Simulation summary

| formula | space group | system | functional | remark | result |
|---|---|---|---|---|---|
| monoclinic hafnium oxide | P2_1/c, #14 | Hf-site Cu, charge +1, spin 1, about C1 symmetry, nucleus: O with 1 Cu at 1.84 Å and 2 Hf at 2.32 to 2.41 Å, with the most spin | PBEsol on HSE06 geometries | a lower, rearranged state exists; the ground state is unsure | isotropic hyperfine parameter a for ¹⁷O -12.4 MHz; ¹⁷O axial hyperfine parameter b with A∥ = a + 2b -30.4 MHz; CQ(¹⁷O) -2.07 MHz; Voronoi spin population of the atom 0.519 electrons |
| quartz (silica) | P3_221, #154 | Si-site Ga, charge 0, spin 1/2, about C1 symmetry, nucleus: O with 1 Si at 1.60 Å and 1 Ga at 1.77 Å, 2.79 Å from the atom with the most spin | r²SCAN on HSE06 geometries | HSE06, which gave the structure, may spread the hole too far; in a test radical the isotropic part was over 25% off the all-electron value | isotropic hyperfine parameter a for ¹⁷O -13.7 MHz; ¹⁷O axial hyperfine parameter b with A∥ = a + 2b -15.0 MHz |